SG4 gives AgAuGa2Se4 (#82) (+2.25% strain along [100], no Poisson relaxation) a strain energy of 2.851 meV per atom and a σ (uniaxial, tension positive) of 1.781 GPa.

SevenNet-0 (machine-learned potential) predicts that Ru7Ta (#225) (remark: without LO-TO splitting) has a highest Γ-point phonon frequency of 224 1/cm.

r²SCAN predicts that calcium tetraborate (CaB4O7) (#63) (+2.4% isotropic strain within the (001) plane) has a m_h* (harmonic average over directions) of 2.747 m_0, a strain energy of 11.44 meV per atom and a mean biaxial stress (tension positive) of 9.066 GPa.

PBEsol gives Ag3HfMn2 (#123) a magnetic moment of 0.0 μB per atom.

GW (G₀W₀@r2SCAN) predicts that MoO6Sr3 (#12) ([010] axis strained uniaxially by -0.75%) has a calculated energy band gap of 3.9 eV.

r²SCAN predicts that Na3AuTe2 (I4132) (+3.6% uniaxial strain along [111]) has a strain energy of 2.592 meV per atom and a σ (uniaxial, tension positive) of 0.850 GPa.

r²SCAN predicts that Al2N3P2Sb3 (#8) has a mass density of 4.379 g/cm³, an average nearest-neighbor distance of 2.059 Å, a unit-cell edge length a of 22.37 Å, a unit-cell edge length b of 3.464 Å, a unit-cell parameter c of 5.228 Å and a β (conventional cell) of 101.6 °.

PBEsol predicts that AgAl2LiSe8Sn2 (#44) ([001] axis strained uniaxially by +1%) has a strain energy of 0.242 meV per atom and a σ (uniaxial, tension positive) of 0.351 GPa.

PET-OMAD-S (machine-learned potential) predicts that In2AlGaS4 (P1) has a VRH shear modulus G of 13.52 GPa, a VRH-averaged elastic modulus E of 34.12 GPa, a maximum phonon frequency at Γ (simulation cell) of 473.6 1/cm, a ΔE relative to the C2 ordered structure (100% unlike pairs) of -0.502 meV per atom, a Poisson's ratio (Hill) of 0.262 and a polycrystalline longitudinal elastic wave velocity v_l of 3.208 km s⁻¹.

r²SCAN gives lithium hexafluorosilicate (Li2SiF6) (#150) (at the lattice parameters of Li2GeF6) a lowest ω_opt(Γ) (< 0 if imaginary) of 79.50 1/cm, a one-third of the trace of the high-frequency dielectric tensor of 1.891, a directionally averaged long-wavelength refractive index of 1.375 and an extraordinary minus ordinary refractive index of -0.008.

PET-MAD-S 1.6 (machine-learned potential) predicts that Al8Ta2W (#12) ([001] axis strained uniaxially by -1%) has a volume per atom of 15 A^3/atom.

MACE-MPA-0 (machine-learned potential) predicts that CoTiV2 (#71) has a volume per atom of 13 A^3/atom.

SevenNet-l3i5+D3(BJ) (machine-learned potential) predicts that K4ThS4 (C2/m) has a VRH shear modulus G of 12.98 GPa, a VRH-averaged elastic modulus E of 33.50 GPa, a Poisson's ratio (Hill) of 0.290, a polycrystalline longitudinal elastic wave velocity v_l of 3.833 km s⁻¹, a polycrystalline transverse sound velocity of 2.083 km s⁻¹ and an elastic Debye temperature θ_D of 218.2 K.

LDA+U gives BaCoF6 (#166) a magnetic moment of 0.6 μB per atom.

r²SCAN gives BiHg2InSr (#12) a shortest center-to-vertex distance in the Sr coordination polyhedron of 3.327 Å and a maximum first-shell bond length around strontium of 3.985 Å.

SOGGA predicts that Mn2CoSi (F-43m) (on the lattice of Mn2CoZn) (remark: doubtful) has a DOS within ~0.2 eV of E_F of 0.799 states/eV per atom, a Fermi velocity averaged over the Fermi surface of 1.304 10⁵ m/s, a degree of spin polarisation around E_F of 97.45 % and a maximum site-projected spin moment of 2.772 μB.

HSE06 predicts that Ca4MgTe5 (#166) (at 1.5 gigapascals) has a calculated minimum direct energy gap of 3.151 eV.

PBEsol predicts that GeN4Sc2Zn (#121) has a lowest ω_opt(Γ) (< 0 if imaginary) of 158.2 1/cm, a one-third of the trace of the high-frequency dielectric tensor of 6.653, a directionally averaged long-wavelength refractive index of 2.579 and an extraordinary minus ordinary refractive index of -0.006.

PBEsol predicts that Ir4PdSc5 (#123) has a calculated energy band gap of 0.0 eV.

PET-OMat-S (machine-learned potential) predicts that Bi4Ni3PdZr3 (#6) has a bulk modulus of 65 GPa.

MACE-MPA-0 (machine-learned potential) gives Fe2MnNi2Pd (#99) an E_form of 0.0 eV/atom.

PBEsol gives BrO6SrTl (#149) (remark: doubtful: two programs disagree under PBEsol) a m_h* (harmonic average over directions) of 5.449 m_0.

PBEsol predicts that Cd3AsCl3 (Pm) has an E_form of -0.7 eV/atom.

PET-OMat-S (machine-learned potential) predicts that Fe6InSi (P-6m2) has an elastic modulus C44 of 41.38 GPa, a Poisson's ratio (Hill) of 0.328, a polycrystalline longitudinal elastic wave velocity v_l of 5.033 km s⁻¹, a polycrystalline transverse sound velocity of 2.544 km s⁻¹ and an elastic Debye temperature θ_D of 364.8 K.

PBEsol gives SrZnO2 (R-3m) (+1% biaxial strain in the (10-10) plane) a m_e* of 0.50 m_0.

TM predicts that Sn3Si5C6Ge2 (P3m1) (-0.8% biaxial strain in the (0001) plane) has a DOS within ~0.4 eV of E_F of 0.154 states/eV per atom.

PBEsol gives Co3Pt (I4/mmm) (-1.5% uniaxial strain along [001]) a volume per atom of 12 A^3/atom.

WC predicts that FO3Pb2Sc (#129) (remark: doubtful) has a m_h* (harmonic average over directions) of 0.690 m_0.

rev-vdW-DF2 gives molybdenum diselenide (MoSe2) (#187) (at 2 gigapascals) an energy at which optical absorption first reaches 10 per micrometre of 1.704 eV, a reflectance R at λ = 589 nm of 47.37 %, an index of refraction at 589 nm of 4.987, a k (589 nm) of 1.434, an index of refraction at 193 nm of 1.358 and a k (193 nm) of 2.092. Experiment gives MoSe2 (2H, P63/mmc) at ambient pressure a refractive index of 4.83 (at 750 nm, Kramers-Kronig reflectivity).

PET-OMat-S (machine-learned potential) gives CoFe2MnNi2 (#10) (remark: without LO-TO splitting) a highest Γ-point phonon frequency of 289 1/cm.

HSE06 gives PbSe4Sn2Zn (#25) a calculated energy band gap of 0.0 eV.

LDA gives U2Hf (P6/mmm) a DOS within ~0.2 eV of E_F of 1.779 states/eV per atom and a Fermi velocity averaged over the Fermi surface of 2.086 10⁵ m/s.